Calculated properties

| Formula | Method | Shortest interatomic distance across the interface [Å] | Interface dipole barrier [eV] |
|---|---|---|---|
| Fm-3m Au(100) deposited on Pa-3 PtP₂(100) | r²SCAN+rVV10 | 2.33 | -0.308 |
| Fm-3m Cu(111) deposited on R-3 BiI₃(0001) | r²SCAN+rVV10 | 2.86 | 0.647 |
| Fm-3m Pt(100) deposited on Pnma CaTiO₃(010) | r²SCAN+rVV10 | 2.05 | 0.978 |
| Pm-3n V₃Sb(100) deposited on Pna2₁ BeSiN₂(010) | r²SCAN+rVV10 | 1.91 | -0.829 |
| C2/m TaSb2(20-1) on P21/c Bi2O3(010) | r²SCAN+rVV10 | 1.78 | 1.13 |
| P4₂/mnm MoO₂(101) deposited on Pbcm CaNb₂O₄(010) | r²SCAN+rVV10 | 2.37 | 1.49 |
| Fm-3m Ag(110) deposited on I4₁/amd NbBO₄(110) | r²SCAN+rVV10 | 2.24 | -1.37 |
| Fm-3m NiSi2(111) on P63/mmc WS2(0001) | r²SCAN+rVV10 | 3.14 | -0.0456 |